Computed values

r2SCAN+rVV10 predicts that monoclinic Nb3 S6 Sb1 (Cm) has a V/N of 22.3 Å³ per atom.
rev-vdW-DF2 predicts that orthorhombic Ge1 S3 Sn1 (Pnma) has a magnetic moment of 0.00 μ_B/atom.
r2SCAN+U gives calcite-type iron borate a formation energy per atom of -2.19 eV atom⁻¹.
r2SCANh predicts that beta-B2O3 (Cmc21) has a magnetic moment of 0.00 μ_B/atom.
r2SCAN+rVV10 predicts that TeClF3 (P41) has a volumetric mass density of 3.38 g/cm3, an energy above the convex hull of competing phases of 48 meV/atom and an E_coh of 3.15 eV atom⁻¹.
r2SCAN+U gives tetragonal Ba1 Mo1 O3 (P4/mmm) a largest local moment of 1.04 Bohr magnetons, a magnetisation μ_0M of 0.00 T and an energy by which FM order is favored over the best competing order of -134 meV per magnetic atom.
DFT-r2SCAN predicts that tetragonal B2 Ir11 Rh1 Sc2 Sn2 (P4/mmm) has a volumetric mass density of 16.41 g/cm3, an energy above the convex hull of competing phases of 22 meV/atom, an E_coh of 6.67 eV atom⁻¹ and an electronic density of states at the Fermi level N(E_F) of 0.34 per eV per atom.
DFT-r2SCAN predicts that triclinic Al2 Fe1 Ta1 (P-1) has a largest local moment of 2.41 Bohr magnetons, a magnetisation μ_0M of 0.00 T, an absolute value of the spin polarization at E_F of 0.00 % and an energy by which FM order is favored over the best competing order of -14 meV per magnetic atom.
r2SCAN+U gives MnFeO3 (P-1) a magnetic moment of 0.20 μ_B/atom.
DFT-r2SCAN gives tetragonal Hf2 Mo1 Tc2 W2 Zn1 (P4/mmm) a K_0 of 214 GPa.
r2SCAN+rVV10 predicts that trigonal Bi1 Ge1 S4 (P-3) has a V/N of 23.4 Å³ per atom.
r2SCAN+rVV10 predicts that tetragonal Bi1 Co2 Se5 Y1 (P4/nmm) has a magnetic moment of 0.00 μ_B/atom.
r2SCAN+rVV10 gives orthorhombic Ga2 O5 Sn2 (Pnma) a formation energy per atom of -1.55 eV atom⁻¹.
DFT-r2SCAN gives tetragonal Ge1 Mo3 Si5 (P-4m2) a formation energy per atom of -0.39 eV atom⁻¹.
r2SCAN+rVV10 gives CsLiMn2P2 (P4/nmm) a largest local moment of 3.83 Bohr magnetons, a magnetisation μ_0M of 0.00 T and an energy by which FM order is favored over the best competing order of -493 meV per magnetic atom.
DFT-r2SCAN predicts that tetragonal Al4 La1 Rh1 Si2 Y1 (I4mm) has a volumetric mass density of 4.66 g/cm3, an energy above the convex hull of competing phases of 30 meV/atom, an E_coh of 4.89 eV atom⁻¹ and an electronic density of states at the Fermi level N(E_F) of 0.31 per eV per atom.
r2SCAN+U predicts that tetragonal Ca1 Cu5 O6 (P42/mmc) (remark: not an altermagnet) has an average altermagnetic spin splitting of 0.000 eV, a largest altermagnetic splitting between spin-up and spin-down bands of 0.00 eV and a degree of spin polarisation of a current flowing in the best direction of 0.00 %.
AMSET (on r2SCAN's bands) gives monoclinic Ac1 Bi2 Na3 S2 Se4 (C2/m) (light: 520, lifetime: 1, gap: HSE06, bands: semilocal) an electron mobility in the cell of 4.6 cm2/V·s and a hole mobility μ_p in the solar cell of 5.9 cm2/V·s.
DFT-r2SCAN predicts that LaAgMgSe3 (C2/m) has a V/N of 24.0 Å³ per atom.
DFT-r2SCAN predicts that tetragonal Ca1 Fe3 Ru1 Si4 Sr1 (P4/nmm) has a shear elastic modulus of 55 GPa and an E-modulus of 135 GPa.
r2SCAN+U predicts that orthorhombic Ca1 Cr1 Mo1 O4 (Pmmn) has a largest local moment of 2.41 Bohr magnetons, a magnetisation μ_0M of 0.00 T and an energy by which FM order is favored over the best competing order of -124 meV per magnetic atom.
DFT-r2SCAN gives orthorhombic Ba3 P4 Ru2 (Aem2) a magnetic moment of 0.00 μ_B/atom.
DFT-r2SCAN predicts that rhombohedral Al1 Li4 Pm2 Tl1 (R-3m) has a volumetric mass density of 5.60 g/cm3, an energy above the convex hull of competing phases of 4 meV/atom and an electronic density of states at the Fermi level N(E_F) of 0.20 per eV per atom.
r2SCAN+rVV10 gives NiSnSb2S6 (Pnnm) a volumetric mass density of 4.74 g/cm3, an energy above the convex hull of competing phases of 72 meV/atom and an E_coh of 3.59 eV atom⁻¹.